Calculations on W2Co (I4/mcm) with DFT-PBEsol yield a formation energy per atom of -0.02 eV atom⁻¹. Calculations on CoPt2Ni2 (I4mm) with SevenNet-l3i5 (machine-learned potential) yield a formation energy per atom of -0.06 eV atom⁻¹. With rVV10, we obtain for TiSTe (P63mc) a formation energy per atom of -1.07 eV atom⁻¹. With AM05, we obtain for Ga6AlSb7 (I-4m2) (remark: doubtful: it includes the strain energy of another functional's geometry) a formation energy per atom of -0.13 eV atom⁻¹. Calculations on B5P2As2Sb (Imm2) with DFT-PBEsol yield a formation energy per atom of -0.06 eV atom⁻¹. Calculations on InAl3AsBi3 (Amm2) with DFT-r2SCAN yield a formation energy per atom of -0.12 eV atom⁻¹. With PET-MAD-S 1.6+D3(BJ) (machine-learned potential), we obtain for MgIn2GeN4 (I-42m) a formation energy per atom of -0.45 eV atom⁻¹. With DFT-r2SCAN, we obtain for TaSi (P213) a formation energy per atom of -0.46 eV atom⁻¹. Calculations on LaTaNi2Ge2 (P-3m1) with DFT (LDA) yield a formation energy per atom of -0.65 eV atom⁻¹. With DFT (LDA), we obtain for YTiNbIr2 (I-4m2) (remark: doubtful: it includes the strain energy of another functional's geometry) a formation energy per atom of -0.63 eV atom⁻¹. With DFT-PBEsol, we obtain for Fe3RuPt8 (C2/m) (remark: not the ground state) a formation energy per atom of -0.14 eV atom⁻¹. With SevenNet-0 (machine-learned potential), we obtain for CaAl2O4 (P21/m) a formation energy per atom of -3.07 eV atom⁻¹. In experiments on CaAl2O4 (orthorhombic), the formation enthalpy is -2326 kJ/mol, or -3.444 eV/atom. Calculations on FeAuNi (I4mm) with DFT-PBEsol yield a formation energy per atom of 0.09 eV atom⁻¹. Calculations on Sc2IrZn (Fm-3m) with PET-OMat-S (machine-learned potential) yield a formation energy per atom of -0.73 eV atom⁻¹. With DFT (LDA), we obtain for Zr2Ag3 (I4/mmm) a formation energy per atom of -0.08 eV atom⁻¹. Calculations on W4NiGaC2 (P-6m2) with DFT-PBEsol yield a formation energy per atom of 0.09 eV atom⁻¹. With TM, we obtain for Pt5InAs (P4/mmm) a formation energy per atom of -0.37 eV atom⁻¹. With DFT-PBEsol, we obtain for Ir2SnGeTe8 (P-1) a formation energy per atom of -0.20 eV atom⁻¹. With r²SCAN+D3(BJ)-ATM, we obtain for BaAg2Ge3 (P6/mmm) a formation energy per atom of -0.15 eV atom⁻¹. Calculations on TiWSe2Te2 (P-6m2) with vdW-DF-cx (remark: doubtful: it includes the strain energy of another functional's geometry) yield a formation energy per atom of -0.51 eV atom⁻¹. With DFT (LDA), we obtain for In2PSb (I-42d) a formation energy per atom of -0.13 eV atom⁻¹. With DFT-PBEsol, we obtain for KLi2Sb (Amm2) a formation energy per atom of -0.51 eV atom⁻¹. Calculations on Ca4Mg (I4/m) with TM yield a formation energy per atom of -0.01 eV atom⁻¹. With PET-OMat-S (machine-learned potential), we obtain for Ni2PdSn (P4/mmm) a formation energy per atom of -0.26 eV atom⁻¹. With DFT-PBEsol, we obtain for LiZrPdIn (F-43m) a formation energy per atom of -0.61 eV atom⁻¹. With DFT (LDA), we obtain for Sc2In2O (R-3m) (remark: doubtful: it includes the strain energy of another functional's geometry) a formation energy per atom of -1.61 eV atom⁻¹. With DFT-PBEsol, we obtain for AgZnVSO3 (P1) a formation energy per atom of -1.38 eV atom⁻¹. Calculations on V2Ru3In (P4/mmm) with DFT-PBEsol yield a formation energy per atom of -0.23 eV atom⁻¹. Calculations on RuAl7 (Cmmm) with DFT-HSE06 yield a formation energy per atom of -0.21 eV atom⁻¹. Calculations on Ba2MoO4 (I4/mmm) with DFT-HSE06 yield a formation energy per atom of -2.42 eV atom⁻¹. With DFT-r2SCAN, we obtain for Al5Bi2As2Sb (R3m) a formation energy per atom of -0.25 eV atom⁻¹. With DFT-r2SCAN, we obtain for CdScGaSe2Te2 (C2) a formation energy per atom of -0.88 eV atom⁻¹.